DFT results

| formula | case | theory | remark | binding energy (positive if bound) relative to 2 separate atoms of interstitial H 4.0 Å into the amorphous SiO₂, Fermi level at mid-gap of amorphous HfO₂ [eV] | H binding energy, positive when bound, referenced to 2 separate H_i 4.0 Å into a-SiO₂, EF at the CBM of a-HfO₂ [eV] |
|---|---|---|---|---|---|
| O vacancy with 2 added H atoms near the amorphous HfO₂/amorphous SiO₂ interface | in the amorphous SiO₂, 5.5 Å away from interface 1 | HSE06 | one site in one model; not checked against measurements | 0.89 | -1.16 |